Simulation summary

We ran scalar-relativistic Hartree-Fock on the La–Lu pair (neutral atoms, isolated) (lowest state found, E(AB) − E(A) − E(B)) (remark: not checked against measurements) and found that its energy relative to the separated atoms at R = 0.9 Å is 476.7 eV, its energy relative to the separated atoms at R = 1 Å is 306.4 eV, its energy relative to the separated atoms at R = 1.1 Å is 200.3 eV, its energy relative to the separated atoms at R = 1.2 Å is 133.8 eV, its energy relative to the separated atoms at R = 1.3 Å is 90.20 eV and its energy relative to the separated atoms at R = 1.4 Å is 61.56 eV. When an O atom (bonded to 2 Ga and 1 Zn; 3.81 Å from the defect) (the lower in coupling of 2 such) at an O vacancy holding one H (charge -1; as H on metal; the missing O was bonded to 3 Ga; nearest metals Ga at 1.4 Å, In at 2.1 Å, Zn at 2.4 Å, Ga at 3.3 Å and Ga at 3.4 Å) in amorphous In-Ga-Zn oxide (In:Ga:Zn = 1:3:2) is calculated with HSE06 on r2SCAN geometries (remark: such values missed their lab check; a learned potential made the glass; metals trap two of the electrons, and in HSE06 such forms are almost never as stable as charge +1), the nuclear quadrupole coupling constant C_Q of ¹⁷O is -6.40 MHz.